Formula  Symmetry  Method  Harmonic mean of the directional hole effective masses [m_0]  Modulus of rigidity (Hill average) [GPa]  Hill Young's modulus EH [GPa]  Highest phonon frequency at q = 0 for the cell used in the calculation [1/cm]  Formation energy referenced to the F-43m phases of BP and BAs [meV atom⁻¹]  VRH Poisson's ratio
cubic AsB4P3  #215  GFN1-xTB (tight binding)  0.224  132.9  311.7  760.9  16.47  0.173